First-principles data

SnC₂O₄ (space group C2/c), P dopant on a C site, site fraction 1/12
functional: HSE06
remark: doubtful: it includes the strain energy of another functional's geometry
substitution energy E_sub: 0.3 eV

AgHg₂BSe₄ (space group I-4), Ga dopant on a Hg site (site 1 of 2), site fraction 1/8
functional: r2SCAN
remark: doubtful
substitution energy E_sub: -0.5 eV

In4Ga4P3As5 (space group P3m1), Si substituting for Ga (site 3 of 4), 1 in 12
functional: r2SCAN
remark: doubtful
substitution energy E_sub: 1.6 eV

Bi₃SbSe₃Te₃ (space group Cm), Sn dopant on a Bi site (site 1 of 3), site fraction 1/12
functional: SevenNet-0+D3(BJ) (machine-learned potential)
substitution energy E_sub: -0.1 eV